compound  symmetry  method  result
Sr3Pt2Ge2  Immm  r2SCAN  imaginary part of the interband dielectric function at 0.5 eV 52; imaginary part of the interband dielectric function at 0.75 eV 37; imaginary part of the interband dielectric function at 1 eV 28; imaginary part of the interband dielectric function at 1.25 eV 26; imaginary part of the interband dielectric function at 1.5 eV 16; imaginary part of the interband dielectric function at 2 eV 14
CaNiGe  P4/nmm  r2SCAN  imaginary part of the interband dielectric function at 0.5 eV 59; imaginary part of the interband dielectric function at 0.75 eV 21; imaginary part of the interband dielectric function at 1 eV 7.0; imaginary part of the interband dielectric function at 1.25 eV 7.6; imaginary part of the interband dielectric function at 1.5 eV 12; imaginary part of the interband dielectric function at 2 eV 13
BaMgCuGa  R3m  r2SCAN  imaginary part of the interband dielectric function at 0.5 eV 38; imaginary part of the interband dielectric function at 0.75 eV 45; imaginary part of the interband dielectric function at 1 eV 39; imaginary part of the interband dielectric function at 1.25 eV 23; imaginary part of the interband dielectric function at 1.5 eV 18; imaginary part of the interband dielectric function at 2 eV 10
Zr3TiO  Pm-3m  r2SCAN  imaginary part of the interband dielectric function at 0.5 eV 32; imaginary part of the interband dielectric function at 0.75 eV 43; imaginary part of the interband dielectric function at 1 eV 26; imaginary part of the interband dielectric function at 1.25 eV 26; imaginary part of the interband dielectric function at 1.5 eV 30; imaginary part of the interband dielectric function at 2 eV 28
BaRhSn  P4/nmm  r2SCAN  imaginary part of the interband dielectric function at 3 eV 7.9; imaginary part of the interband dielectric function at 5 eV 4.7
Y2Cu2Ge3  Cmcm  r2SCAN  imaginary part of the interband dielectric function at 3 eV 18; imaginary part of the interband dielectric function at 5 eV 9.2
Ba3AlSn2O9  P-3m1  r2SCAN  imaginary part of the interband dielectric function at 3 eV 0.13; imaginary part of the interband dielectric function at 5 eV 0.69
CePt2B  P6222  r2SCAN  imaginary part of the interband dielectric function at 3 eV 14; imaginary part of the interband dielectric function at 5 eV 9.9
Ca2Ag3Au4  Fmmm  r2SCAN  imaginary part of the interband dielectric function at 0.5 eV 74; imaginary part of the interband dielectric function at 0.75 eV 68; imaginary part of the interband dielectric function at 1 eV 40; imaginary part of the interband dielectric function at 1.25 eV 25; imaginary part of the interband dielectric function at 1.5 eV 19; imaginary part of the interband dielectric function at 2 eV 11
Hf2MoZn  P4/mmm  r2SCAN  imaginary part of the interband dielectric function at 0.5 eV 75; imaginary part of the interband dielectric function at 0.75 eV 34; imaginary part of the interband dielectric function at 1 eV 20; imaginary part of the interband dielectric function at 1.25 eV 17; imaginary part of the interband dielectric function at 1.5 eV 14; imaginary part of the interband dielectric function at 2 eV 15
Y2RhAgAl4  Amm2  r2SCAN  imaginary part of the interband dielectric function at 0.5 eV 47; imaginary part of the interband dielectric function at 0.75 eV 29; imaginary part of the interband dielectric function at 1 eV 22; imaginary part of the interband dielectric function at 1.25 eV 28; imaginary part of the interband dielectric function at 1.5 eV 27; imaginary part of the interband dielectric function at 2 eV 18
SrMg2Pt4Ge4  I-42m  r2SCAN  imaginary part of the interband dielectric function at 0.5 eV 7.9; imaginary part of the interband dielectric function at 0.75 eV 7.1; imaginary part of the interband dielectric function at 1 eV 13; imaginary part of the interband dielectric function at 1.25 eV 16; imaginary part of the interband dielectric function at 1.5 eV 19; imaginary part of the interband dielectric function at 2 eV 19